Calculated properties

Cd4HgTe2Se3 (space group Cm) was studied in PBEsol (remark: doubtful: it relaxed to a cell whose proportions differ from the given one's by over 8%; without LO-TO splitting), where its highest zone-center phonon equals 189 cm-1. IrCo (space group Pm-3m) was studied in HSE06 (remark: not the ground state; without LO-TO splitting), where its highest zone-center phonon equals 223 cm-1. Within PBEsol, La3Ru2Si3 (space group C2/m, no. 12) (remark: without LO-TO splitting) is found to have a highest zone-center phonon of 420 cm-1. B1 YN (+1.6% biaxial strain in (110), no Poisson relaxation) was studied in PBEsol (remark: without LO-TO splitting), where its highest zone-center phonon equals 181 cm-1. Within SevenNet-l3i5 (machine-learned potential), BaRuO4 (space group I41/amd) (remark: without LO-TO splitting) is found to have a highest zone-center phonon of 824 cm-1. Within PBEsol, InAg2Sn4 (space group C2/m, no. 12) (remark: without LO-TO splitting) is found to have a highest zone-center phonon of 138 cm-1. In2B4PSb5 (space group P3m1, no. 156) was studied in PET-MAD-S 1.6 (machine-learned potential) (remark: without LO-TO splitting), where its highest zone-center phonon equals 636 cm-1. Within PET-OMat-S (machine-learned potential), Co2BiO6 (space group P-31m, no. 162) (remark: without LO-TO splitting) is found to have a highest zone-center phonon of 596 cm-1. Within rVV10, C10H4Br2N4S4 (space group P21/c, no. 14) (at 4 GPa) (remark: without LO-TO splitting) is found to have a highest zone-center phonon of 3195 cm-1. U2NBiS2 (space group P-4m2, no. 115) was studied in SevenNet-0 (machine-learned potential) (remark: without LO-TO splitting), where its highest zone-center phonon equals 274 cm-1. Within PBEsol, Os4Au5 (space group I4/mmm, no. 139) (remark: without LO-TO splitting) is found to have a highest zone-center phonon of 235 cm-1. ScAsS (space group P4/nmm) was studied in PET-OMat-S (machine-learned potential) (remark: without LO-TO splitting), where its highest zone-center phonon equals 268 cm-1. NbV4Co (space group F-43m, no. 216) was studied in PBEsol (remark: without LO-TO splitting), where its highest zone-center phonon equals 413 cm-1. P2WO6 (space group C2/m, no. 12) was studied in PET-MAD-S 1.6 (machine-learned potential) (remark: without LO-TO splitting), where its highest zone-center phonon equals 1293 cm-1. Within PET-OMat-S (machine-learned potential), HfAuNi4 (space group F-43m, no. 216) (remark: without LO-TO splitting) is found to have a highest zone-center phonon of 369 cm-1. C6H18Cr2N12 (space group R-3, no. 148) was studied in r²SCAN+rVV10 (remark: without LO-TO splitting), where its highest zone-center phonon equals 3507 cm-1. CsLaO2 (space group R-3m) was studied in MACE-MPA-0 (machine-learned potential) (remark: without LO-TO splitting), where its highest zone-center phonon equals 386 cm-1. VCrIr6 (space group P4/mmm, no. 123) was studied in SevenNet-l3i5 (machine-learned potential) (remark: without LO-TO splitting), where its highest zone-center phonon equals 253 cm-1. Within PBEsol, MgAuZn2Ge (space group I4mm, no. 107) (remark: without LO-TO splitting) is found to have a highest zone-center phonon of 240 cm-1. Eu2Ni3 (space group P-3m1) was studied in SevenNet-l3i5 (machine-learned potential) (remark: doubtful: it relaxed to a cell whose proportions differ from the given one's by over 8%; without LO-TO splitting), where its highest zone-center phonon equals 291 cm-1. Within PET-OMat-S (machine-learned potential), Mg3SnSe4 (space group I-42m, no. 121) (remark: without LO-TO splitting) is found to have a highest zone-center phonon of 272 cm-1. Within r²SCAN+D3(BJ), C14H9I (space group Pnma, no. 62) (at 1.5 GPa) (remark: without LO-TO splitting) is found to have a highest zone-center phonon of 3213 cm-1. CuCN2 (space group P63/mmc) was studied in PBEsol (remark: without LO-TO splitting), where its highest zone-center phonon equals 1943 cm-1. Within MACE-MPA-0 (machine-learned potential), Sr2NbO4 (space group I4/mmm, no. 139) (remark: without LO-TO splitting) is found to have a highest zone-center phonon of 556 cm-1.